Computed values

Ba2Si3 (space group Cmcm) by DFT-r2SCAN → rms group velocity of electrons at the Fermi energy 4.85 10⁵ m/s, ħω_p,a 2.17 eV, plasma energy along the b direction 1.14 eV, c-axis plasma frequency 4.56 eV
WMo3 (space group Fm-3m) by DFT-r2SCAN → rms group velocity of electrons at the Fermi energy 8.06 10⁵ m/s, ħω_p,a 7.37 eV, plasma energy along the b direction 7.37 eV, c-axis plasma frequency 7.37 eV
SrAlGe (space group P-6m2) by DFT-r2SCAN → rms group velocity of electrons at the Fermi energy 6.38 10⁵ m/s
NiBe2 (space group Fddd) by DFT-r2SCAN → rms group velocity of electrons at the Fermi energy 5.98 10⁵ m/s
AuGeTe (space group P213) by DFT-r2SCAN → rms group velocity of electrons at the Fermi energy 5.11 10⁵ m/s, ħω_p,a 3.56 eV, plasma energy along the b direction 3.56 eV, c-axis plasma frequency 3.56 eV
tetragonal WSi2 (space group I4/mmm) by DFT-r2SCAN → rms group velocity of electrons at the Fermi energy 7.77 10⁵ m/s, ħω_p,a 2.62 eV, plasma energy along the b direction 2.62 eV, c-axis plasma frequency 2.95 eV
HfVMo (space group Imma) by DFT-r2SCAN → rms group velocity of electrons at the Fermi energy 3.07 10⁵ m/s, ħω_p,a 5.12 eV, plasma energy along the b direction 3.39 eV, c-axis plasma frequency 3.51 eV